Within r2SCAN meta-GGA, MgGaAlSe2Te2 (C2, No. 5) is found to have an electron band mass of 0.32 m_e.

Sc2TiIn3 (P4/mmm, No. 123) was studied in DFT (PBEsol), where its average volume per atom equals 20.4 A^3/atom.

Ge5S2Se3 (R-3m, No. 166) was studied in HSE06 hybrid DFT, where its average volume per atom equals 21.1 A^3/atom.

Within DFT (PBEsol), CaBi2HfO6 (R3) (-1.2% biaxial strain in the (0001) plane) (remark: without LO-TO splitting) is found to have a top zone-centre optical mode of 649 1/cm.

Within HSE06 hybrid DFT, Au2MgSiTe4 (I-4, No. 82) is found to have a ΔEf of -0.31 eV/atom.

Within vdW-DF-cx, Au3Ag (Pmm2, No. 25) is found to have a calculated E_gap of 0.00 eV.

ScIn3O4Cl2Br2 (Fmm2, No. 42) was studied in SCAN+rVV10 (remark: doubtful: it includes the strain energy of another functional's geometry), where its ΔEf equals -2.03 eV/atom.

Hf2Mn3Fe (R-3m) was studied in OFR2, where its magnetization M equals 0.61 μ_B/atom.

Within HSE06 hybrid DFT, cobalt monotelluride (CoTe) (P63/mmc, No. 194) is found to have an electronic DOS in a window of about ±0.4 eV centered on the Fermi energy of 0.368 states/eV per atom.

In2GaN3 (P-3m1, No. 164) (uniaxial strain ∥ [0001]: +1.5%) was studied in DFT (PBEsol) (remark: without LO-TO splitting), where its top zone-centre optical mode equals 550 1/cm.

Within DFT (PBEsol), InPS3 (Immm, No. 71) is found to have a relative permittivity εr (electronic contribution, averaged over directions) of 8.417 and an orientationally averaged refractive index in the long-wavelength limit of 2.901.

Within r2SCAN meta-GGA, BaRh2GeAs (I4mm, No. 107) ((001) biaxial strain, ε = +1.5%) is found to have a calculated E_gap of 0.00 eV.

Within DFT (PBEsol), Ba2TiSnO6 (Fm-3m, No. 225) is found to have a calculated direct gap Eg,dir of 3.073 eV.

Si3C (P-3m1, No. 164) (uniaxial strain ∥ [11-20]: +1%) was studied in HSE12s, where its lowest Γ-point phonon frequency excluding acoustic modes (imaginary reported as negative) equals 92.77 1/cm.

Within DFT-LDA, CrBiO4 (C2/c, No. 15) (remark: doubtful: it includes the strain energy of another functional's geometry) is found to have a ΔEf of -1.74 eV/atom.

Within r²SCAN+SOC, ScPt2Zn (P4/mmm) is found to have a ΔEf of -1.01 eV/atom.